{"compound": "F2 adsorbed on dried amorphous SiO2, with strained, exposed Si and 1.4 free OH per nm²", "system": "coverage 0.69 per nm², intact", "method": "r2SCAN+rVV10", "remark": "one small patch, and a learned potential made the glass; the surface is metastable, as it has a lower form; at best metastable, as a reacted form is lower in r2SCAN+rVV10", "total Bader charge summed over the adsorbate atoms, net of nuclear charge [e]": -0.04, "adsorption-induced vacuum level shift [eV]": 0.03}
{"compound": "Ru(cyclo[CH2CHCHCHCHCH])(cymene) adsorbed on Ru(0001)", "system": "cymene: p-cymene", "method": "rev-vdW-DF2", "q_Bader(ads) [e]": -0.90, "adsorption-induced work function shift Δφ for a surface area of 1.59 nm² per adsorbate [eV]": -1.42, "highest-frequency harmonic mode of the adsorbate [cm^-1]": 3074}